DFT results

Compound  Case  Functional  Remark  Shortest N–Ti bond length [Å]  Length of the longest nitrogen–titanium bond [Å]  Surface–adsorbate N–Ga bond length [Å]
bare TiN(100) surface  surface N atom (bonded to 5 Ti, and to Ga of the adsorbate; 0.1 Å below the adsorbate-free surface's top heavy atom) beside the adsorbed product of the step GaMe3 → GaMe2* + Me*, coverage = 0.86/nm2  r2SCAN+rVV10  the program warned about the relaxation's electronic state; the product may have lower forms  2.08  2.23  2.14